DFT results

We ran HSE06 + SOC on the Mg0.3125Zn0.6875Se/AlAs heterojunction grown on GaAs(110) and found that its ΔEv (Mg0.3125Zn0.6875Se relative to AlAs) is -0.754 eV, its calculated band gap of Mg0.3125Zn0.6875Se is 2.597 eV and its calculated band gap of AlAs is 1.969 eV.
We ran r2SCAN on a NbCrN/AlGaAs2(110) stack and found that its γ_int is 0.44 J m-2.